Calculated properties

r2SCAN+rVV10 predicts that F-43m AlSb(100) on I-42d CuAlTe2(001), fit 4 (remark: not checked against measurements) has an Ev(AlSb) - Ev(CuAlTe₂) of -0.31 eV and an Ec(AlSb) - Ec(CuAlTe₂) of -0.61 eV.
r2SCAN+rVV10 gives a cubic Ir(110)/monoclinic Bi₂O₃(10-1) junction (remark: this method failed a lab check: work of separation) a work of separation of 1.26 J/m².
r2SCAN+rVV10 gives Au(111) on Ca-ended CaZrO3(010) (orthorhombic perovskite structure) an equilibrium interface separation deq of 2.52 Å.
r2SCAN with HSE06 band edges gives the interface between CoSi₂ and Si(111), with segregated Pt (remark: this method failed its lab check) an n-type Schottky barrier height of 0.53 eV and a p-type Schottky barrier height of 0.59 eV.